Calculated properties

We ran PBE on Pd on the Ni site in rhombohedral RuNi (R-3m, rhombohedral) (1/16 substitution) and found that its lattice constant a is 2.624 Å, its c is 12.70 Å, its average nearest-neighbor distance at the 12-coordinate dopant site is 2.657 Å and its ΔV_atom/V_atom is 1.017 %.
When Cl substituting for O (site 1 of 2) in GaAl3O6 (R3) (1 in 24) is calculated with SevenNet-l3i5 (machine-learned potential), the substitution energy E_sub is 5.48 eV.
When a neutral Te interstitial in NaAgTe (P4/nmm) (24-atom cell) is calculated with PBE+D3(BJ), the calculated gap between the highest occupied and lowest unoccupied levels is 0.168 eV.
When Ca on the Lu site in trigonal GdLuO3 (P3m1, trigonal) (doped with 16.7% calcium) is calculated with PBEsol, the lattice constant a is 3.636 Å, the c is 5.741 Å, the average nearest-neighbor distance at the 4-coordinate dopant site is 2.269 Å and the ΔV_atom/V_atom is 0.861 %.